V3PO7 (R3m), (11-20) surface, 12.0 Å film by DFT (r2SCAN) => net moment 0.5 μB per atom
ordered Ga0.25Al0.75As (R3m, no. 160) by r2SCAN-L => computed widest gap near the Fermi level 1.500 eV, computed gap between filled and empty levels 1.500 eV [experiment: Ga0.25Al0.75As (alloy, F-43m): band gap = 2.0 eV (300 K, indirect, Schottky barrier photoresponse)]
V8Ni (I4/mmm, no. 139), (100) surface plane, film 17.4 angstroms in thickness by DFT (r2SCAN) (remark: doubtful: the cells may be in different spin or electronic states, so their differences needn't come from the stated change) => surface energy 3.2 J/m²
LaSn, (001) film, about 13 Å thick, with Sr for the outermost La by hybrid DFT (HSE06) => computed band gap 0.0 eV